Crystal	Space group	Method	Result
GaBaSb	#156	r2SCAN+rVV10	K/μ 1.74; longitudinal sound velocity vL 3.50 km/s; shear wave velocity 1.99 km/s; average acoustic velocity 2.22 km/s; TD 208 K; amorphous limit of the lattice thermal conductivity 0.41 W m-1 K-1
La5Ge2Te2	#64	r2SCAN+rVV10	EFG tensor eigenvalue Vzz for Ge 4.70 ×10²¹ V/m²; Ge quadrupolar asymmetry parameter ηQ 0.66; absolute value of the nuclear quadrupole coupling constant of germanium 22.3 MHz; Ge NQR frequency ν_NQR (highest line) 3.58 MHz; EFG tensor eigenvalue Vzz for Te -2.26 ×10²¹ V/m²; Te quadrupolar asymmetry parameter ηQ 0.77